First-principles data

Task: estimate the PET-OMat-S (machine-learned potential) result for IrNiGe2 (Pmc21).
Answer: bulk modulus 150 GPa

Task: estimate the HSE06 hybrid DFT result for a neutral Se vacancy (3-fold site) in a sheet of ScSe2 (36-atom cell).
Answer: height between the outermost atoms 4.096 Å, mean outward shift of the defect site's first shell of neighbours 0.480 Å and largest shift of a host atom 1.075 Å

Task: estimate the GGA-PBEsol result for neutral antisite Cu on the Al sublattice (Cu$_{Al}$) (site 1 of 3) in La$_2$Ir$_3$CuAl$_4$ (C222) (supercell size: 30 atoms).
Answer: density of states within about 0.4 eV of the Fermi level 0.638 states/eV per atom

Task: estimate the HSE06 hybrid DFT result for Ba$_2$AgO$_2$F (R-3m).
Answer: volume 22.8 Å³/atom

Task: estimate the HSE06 hybrid DFT result for a Rb atom occupying a Cs lattice site (Rb$_{Cs}$) in Cs$_2$Co$_3$S$_4$ (C2/m) (1/8 substitution).
Answer: lattice constant a 12.83 Å, lattice constant b 14.00 Å, lattice constant c 5.816 Å, mean distance from the doped site to its 18 nearest neighbours 3.867 Å and change in volume per atom -0.816 %

Task: estimate the r2SCAN meta-GGA result for a neutral Sn-on-Sr antisite in Sr3Ir4Sn4 (I-42m) (33-atom cell).
Answer: mean outward shift of the defect site's first shell of neighbours -0.029 Å and largest shift of a host atom 0.188 Å

Q: What does GGA-PBEsol give for a Cd$_3$ZnS$_3$Te(11-20) slab (P3m1) (t$_{film}$ = 10.3 Å)?
A: The surface energy is 0.20 J/m2.

Q: What does HSE06 hybrid DFT give for a Sb atom occupying a Te lattice site (Sb$_{Te}$) in Hg$_2$Zn$_2$Se$_3$Te (R3m) (1/4 substitution) (remark: doubtful)?
A: The net spin moment of the cell is 0.000 μB and the largest spin moment on one atom is 0.001 μB.

Q: What does GGA-PBEsol give for a vanadium atom occupying a Ge lattice site in MnCoGe (P6$_3$/mmc) (1/12 substitution) (remark: doubtful)?
A: The lattice constant a is 4.018 Å, the lattice constant c is 5.001 Å, the mean distance from the doped site to its 11 nearest neighbours is 2.530 Å and the change in volume per atom is -0.579 %.

Task: estimate the HSE06 hybrid DFT result for a Cu2CdGeSSe3(010) slab (Cm, No. 8) (film 16.0 angstroms in thickness).
Answer: calculated band gap 1.51 eV

Q: What does r2SCAN+SOC give for UFe2P2 (P4/nmm)?
A: The density of states within about 0.4 eV of the Fermi level is 0.896 states/eV per atom, the largest spin moment on one atom is 0.948 μB and the largest orbital moment on one atom, in size is 0.687 μB.

Q: What does GGA-PBEsol give for NbV$_5$IrAu (Pmm2)?
A: The volume is 14.2 Å³/atom.

Task: estimate the DFT-LDA result for HfS$_3$ (P2$_1$/m).
Answer: hole mass (harmonic mean over directions) 0.636 m_e

Q: What does PET-OMat-S (machine-learned potential) give for SrLaCoH$_6$ (F-43m)?
A: The volume is 11.1 Å³/atom.

Task: estimate the HSE12 result for In$_2$STe$_2$ (Imm2).
Answer: calculated band gap 2.16 eV

Q: What does MACE-MPA-0+D3(BJ) (machine-learned potential) give for chalcopyrite-type BeSiP$_2$?
A: The shear modulus (Hill average) is 58.22 GPa, the Young's modulus (Hill average) is 148.1 GPa, the elastic constant C11 is 156.0 GPa, the elastic constant C12 is 83.37 GPa, the elastic constant C13 is 84.87 GPa and the elastic constant C33 is 154.9 GPa.